First-principles data

DFT (r2SCAN) gives a (331)-oriented surface of L21 FeCo₂Si an E_surf of 2.60 J/m².

DFT (r2SCAN) gives a (111)-oriented surface of SnHgSrBa in Amm2 an E_surf of 0.40 J/m².

r²SCAN+rVV10 gives the (100) surface of CsPbF3 in Amm2 an E_surf of 0.22 J/m².

DFT (r2SCAN) gives the (10-10) surface of CaY4ReIr2AlH24 in P3m1 (remark: may be polar) an E_surf of 0.76 J/m².

r²SCAN+rVV10 predicts that a (216)-oriented surface of AuCs₂H₂I in P4/mmm has an E_surf of 0.21 J/m².

DFT (r2SCAN) gives a (111)-oriented surface of Ti₃ZnBi₂Sr₂O₁₂ in Cmm2 an E_surf of 1.07 J/m².

r²SCAN+rVV10 gives the (10-12) surface of NF3 in P-3 an E_surf of 0.06 J/m².

DFT (r2SCAN) gives a (100)-oriented surface of Fe₂Sr₂O₅ in Pbam an E_surf of 1.12 J/m².

DFT (r2SCAN) predicts that the (112) surface of FeNi in I41/amd has an E_surf of 2.22 J/m².

DFT (r2SCAN) predicts that a (111)-oriented surface of CdAgSCl in P4/mmm (remark: perhaps lowered by a distortion) has an E_surf of 0.33 J/m².

DFT (r2SCAN) gives a (311)-oriented surface of AlAs (remark: may be polar) an E_surf of 1.14 J/m².

DFT (PBEsol) predicts that a (001)-oriented surface of Sc₂BiGeO₂ in P4/nmm has an E_surf of 0.25 J/m².

r²SCAN+rVV10 predicts that a (131)-oriented surface of PdYGeSi in Cmcm has an E_surf of 1.18 J/m².

DFT (r2SCAN) predicts that the (013) surface of Ca2Au5Zn5 in Pmmm has an E_surf of 0.93 J/m².

DFT (r2SCAN) gives a (112)-oriented surface of Cs₂Se₂S in Pmc2₁ an E_surf of 0.19 J/m².

DFT (r2SCAN) gives the (001) surface of Cu2ZnSiSe3S in Cm (remark: may be polar) an E_surf of 1.04 J/m².

r²SCAN+rVV10 predicts that a (011)-oriented surface of Al₃MgSiP₅ in C222₁ has an E_surf of 1.10 J/m².

DFT (PBEsol) gives a (100)-oriented surface of TaO in Pm-3m an E_surf of 1.86 J/m².

DFT (r2SCAN) predicts that the (01-13) surface of LiMgTi2TaC2O3 in P3m1 has an E_surf of 1.33 J/m².

DFT (r2SCAN) gives the (21-30) surface of Li2MgGa4 in P63/mmc an E_surf of 0.77 J/m².

DFT (r2SCAN) predicts that a (010)-oriented surface of AuKS in Ccc2 has an E_surf of 0.32 J/m².

r²SCAN+rVV10 predicts that a (001)-oriented surface of Sn₂HfS₄ in C2/m has an E_surf of 0.16 J/m².

DFT (r2SCAN) predicts that a (110)-oriented surface of ordered Na₂AlTa₀.₅Nb₀.₅O₅ in Pm has an E_surf of 1.32 J/m².

DFT (r2SCAN) gives a (10-1)-oriented surface of ordered Sn₀.₅Ge₀.₅Te in Cm an E_surf of 0.20 J/m².

r²SCAN+rVV10 predicts that a (100)-oriented surface of Sr₄Sb₂Se in I-42d (different surface termination) (remark: may be polar) has an E_surf of 0.88 J/m².

DFT (r2SCAN) predicts that a (110)-oriented surface of V₂Be₃O₈ in P-4 (remark: may be polar) has an E_surf of 1.58 J/m².

r²SCAN+rVV10 predicts that a (001)-oriented surface of In₆HgTe₄ in P-1 has an E_surf of 0.37 J/m².

DFT (r2SCAN) predicts that a (001)-oriented surface of In₃AuRh₂Ti₃Mg₂ in I-4m2 has an E_surf of 1.28 J/m².

DFT (r2SCAN) predicts that a (01-15)-oriented surface of VLiO₃ in R3c has an E_surf of 0.79 J/m².

r²SCAN+U predicts that a (100)-oriented surface of TiPtO₄ in I4₁md has an E_surf of 1.26 J/m².

r²SCAN+rVV10 gives a (010)-oriented surface of ordered Sn₀.₅Ge₀.₅Se₀.₅S₀.₅ in Pmc2₁ an E_surf of 0.37 J/m².

DFT (r2SCAN) gives a (210)-oriented surface of Pb₂NaIO₆ in Pa-3 (remark: perhaps lowered by a distortion) an E_surf of 0.66 J/m².